DFT results

(112̄0) HfNbC₂ surface [#166], thickness t = 9.7 Å by PBEsol => average DOS within approximately ±0.2 eV of the Fermi level 0.374 states/eV per atom
GeSi₂N₄ [#6], carbon-for-nitrogen substitution (site 4 of 8), doped with 12.5% carbon by PBE+D3(BJ) => total spin moment per cell 1 Bohr magnetons, largest atomic spin magnetic moment 0.536 Bohr magnetons
(0 0 1) ST12 germanium surface, 10.5 Å film with H-terminated surfaces by PBEsol => z_max − z_min of the non-H nuclei in the slab 8.991 Å, d_min (non-H atoms only) 2.421 Å
HfSiO₄ (hafnium orthosilicate) [#186], (101̄0) face, thickness t = 5.1 Å by r2SCAN => E_vac − E_CBM 2.70 eV
(112̄0) ordered Sn₀.₂₅Si₀.₇₅ surface [#160], 12.2 Å film with H-terminated surfaces by PBE => valence band maximum below the vacuum level 4.54 eV
C54 titanium disilicide [#70], neutral titanium vacancy, supercell size: 36 atoms, chemical potential limit: Si-rich by AM05 (remark: doubtful: it includes the strain energy of another functional's geometry) => formation energy E_f 2.16 eV
ordered Hf₀.₄Ti₀.₆N [#139], carbon-for-nitrogen substitution (next to 1 Hf and 5 Ti), 1-in-25 replacement by PBEsol => average DOS within approximately ±0.4 eV of the Fermi level 0.377 states/eV per atom
HfSe₂ (hafnium(IV) selenide), phosphorus-for-selenium substitution in a sheet, doped with 3.12% phosphorus by PBE => average DOS within approximately ±0.4 eV of the Fermi level 0.166 states/eV per atom